compound, space group, case, functional, remark, result
reaction of adsorbed WCl6 with adsorbed AlH3 to form adsorbed WCl5 and AlH3Cl on W(110), -, -, harmonic transition-state theory on RPBE//rev-vdW-DF2, "close to its periodic image, so may depend on the cell's size; the path may rise further; only an estimate, as no saddle converged; further bonds break past the saddle", "log10 of the forward rate constant in s⁻¹ at 200 °C, per site at unit coverages 3.4; log10 of the forward rate constant in s⁻¹ at 300 °C, per site at unit coverages 4.8; log10 of the forward rate constant in s⁻¹ at 400 °C, per site at unit coverages 5.7; log10(k_rev/s⁻¹) at 300 °C, per site at unit coverages -24.6"
orthorhombic MoN, Pnma, "vacancy-assisted sodium migration, on the Mo site, paired with a V_Mo, axes b < c < a", r²SCAN, a structure wasn't relaxed in its final electronic state, "Q_B(Na, TS) from Bader charge analysis 0.81 e; local magnetic moment on Na in the transition state 0.01 μB; defect relaxation volume in the saddle-point configuration 0.6 Å³; nearest sodium-nitrogen distance at the transition state 2.19 Å; nearest sodium-molybdenum distance at the transition state 2.75 Å"
O in-diffusion at the Al-terminated (110) surface of γ-TiAl, -, "indices of the four-atom cell, the most weakly bound atom of an adsorbed layer of 10.2 O atoms/nm² (7 per cell), with the others left on the surface, from its most stable site on the surface to that up to 2.15 Å deep", BEEF-vdW + harmonic transition-state theory on rescaled rev-vdW-DF2 geometries and vibrations, not checked against measurements; the saddle leads to a state with another adatom moved, rate constant at 200 °C expressed as log₁₀(k/s⁻¹) 4.3; rate constant at 300 °C expressed as log₁₀(k/s⁻¹) 5.8; rate constant at 400 °C expressed as log₁₀(k/s⁻¹) 6.9
O vacancy with 2 added H atoms near the amorphous Al2O3/amorphous SiO2 interface, -, "0.5 Å deep in a-SiO2, measured from interface 1", HISS, one site in one model; one charge is only metastable; includes a wider rearrangement of the stack; the same calculation in HSE06 missed its lab check, (0/-1) charge transition level above the a-Al2O3 VBM 6.59 eV
the aqueous cleavage of the Si-N bond of Si(NHSiH3)2F-NHSiH3 (a cluster model of silicon nitride) by HCl, -, "3 further explicit waters, etchant at 1 mol/L, its parts already together, associative path", r2SCAN-D4/SMD//B3LYP-D4, this method missed its lab check; ωB97M-V's Si-N barriers are far below those from measured etch rates, "overall free-energy barrier ΔG‡ (25 °C, largest climb from the reactants or any earlier minimum) 58.4 kJ mol⁻¹; log10 of the per-bond transition state theory rate in s⁻¹ at 25 °C with 1 M preformed etchant complex 2.6"
α-Al2O3, R-3c, "Hf on Al's site next to Y on Al's site, charge 0, spin 1/2, about C3 symmetry, nucleus: O with 3 Al at 1.84 to 1.98 Å and 1 Hf at 2.04 Å, 2.04 Å from the atom with the most spin, mean of 3 alike", r2SCAN on HSE06 geometries, -, net spin within the atom's Voronoi cell 0.030 electrons
interstitial oxygen in amorphous indium zinc oxide (In:Zn = 1:1), -, "site where the defect resides as a peroxide in charge state 0, first O coordinated by Zn (1.96, 2.09 Å), second O by Zn (2.06 Å) and In (2.13 Å), Fermi level at the conduction band minimum, relative to ½O2", HISS, "a learned potential made the glass; not checked against measurements, and a related check on crystals missed; a single hole may be bound too weakly; one site in one model", energy required to form the defect in charge state -1 0.60 eV
amorphous oxide with a metal composition of In:Ga:Zn = 1:3:6, -, "O atom (bonded to 1 Ga and 3 Zn; 3.22 Å from the defect) at an O vacancy (charge +2; the missing O was bonded to 1 Ga and 3 Zn; nearest metals Zn at 1.7 Å, Ga at 2.3 Å, Ga at 2.6 Å, Zn at 2.8 Å and Zn at 2.8 Å)", r²SCAN, "not checked against measurements; a learned potential made the glass; includes a lasting rearrangement of the glass; without the cell's charged background, about 0.2 eV higher per unit of positive charge; with the core hole its sign may differ", O 1s XPS binding energy shift (initial-state approximation) referenced to the mean of all O sites in the defect-free film 0.49 eV; initial-state O 1s core-level binding energy shift relative to the same atom in the defect-free structure 0.04 eV
low-cristobalite SiO2(101) (single-silanol coverage: 4.9 nm⁻²), -, "band of the wag of CH2 bonded to C and N (mixed with the twist of CH2 bonded to C and N; 2 modes per cell) at the reacting site after the step O-SiMe3* + SiH2(NEt2)2 → O-SiH2(NEt2)* + SiMe3(NEt2) (earlier: SiMe3(NMe2) binds at O-H and loses NMe2 as HNMe2), 1.6 nm² per periodic cell", rev-vdW-DF2, such values missed their lab check in r2SCAN+rVV10; the product may have lower forms, harmonic vibrational frequency (intensity-weighted average) 1326 1/cm
amorphous gallium zinc oxide (1:1 Ga:Zn) with one O replaced by F, -, averaged over sites, r²SCAN, a learned potential made the glass; not checked against measurements, "ΔE for filling V_O with ½F2 (q = 0 → +1, E_F = E_CBM, negative if favorable) -4.27 eV; ΔE for filling V_O with ½F2 (q = +2 → +1, E_F = E_CBM, negative if favorable) -5.00 eV"
amorphous oxide with a metal composition of In:Ga:Zn = 3:2:1, -, "In atom (bonded to 5 O at 2.02 to 2.38 Å), pristine, quenched model 7", LAK on r2SCAN geometries, "such values missed their lab check, which had only other elements; a learned potential made the glass", C_Q(¹¹⁵In) 212 MHz
step in which adsorbed MoCl4 and adsorbed SiH3 react to give adsorbed MoCl3 and adsorbed SiH3Cl on Si-terminated Mo5Si3(110), -, -, optB88-vdW//rev-vdW-DF2, this method puts whole depositions too far uphill; a bond is so stretched that an adsorbate may be little more than its pieces, Δ_rE for separately adsorbed species -0.44 eV
beta-Si3N4, P63/m, "Ge on Si's site next to P on Si's site, net spin 1 μB at charge 0 and 0 μB at charge -1, in a metastable form at charge 0", HISS, one charge is never the lowest (negative U); it has rearranged away from the named sites, offset ΔQ of the potential energy curve minima for charge states 0 and -1 8.52 amu^½ Å; largest atomic displacement between the 0 and -1 charge states 1.40 Å
cluster of 4 gold atoms on hydroxylated monoclinic HfO2(-111) with terminal and bridging OH densities of 2.3 and 2.3 per nm², -, unreacted with the surface, rev-vdW-DF2, the same calculation in r2SCAN+rVV10 missed its lab check, energy of the heaped or upright form relative to the flat-lying form 0.36 eV
amorphous indium-zinc oxide (2:1 In:Zn), -, "O atom (neighbours In at 2.14 Å (which has 5 O), In at 2.19 Å (5 O), In at 2.31 Å (4 O), In at 2.54 Å (6 O); 2.1 Å from the defect) at an O vacancy (charge 0; the missing O was bonded to 3 In; nearest metals In at 1.9 Å, In at 2.0 Å, In at 2.5 Å, Zn at 3.0 Å and Zn at 3.1 Å)", HSE06 ΔSCF on r2SCAN geometries, not checked against measurements; a learned potential made the glass, O 1s core-level shift (CLS) from the mean O binding energy in the pristine film 0.09 eV
surface reaction Si2H6* → SiH3SiH2* + H* on silicon-terminated Mo3Si(110) precovered with 3.0 CO/nm², -, slab cell with a surface area of 1.35 nm², r2SCAN+rVV10//rev-vdW-DF2, not checked against measurements; an adsorbate has partly split, Δ_rE for separately adsorbed species -0.47 eV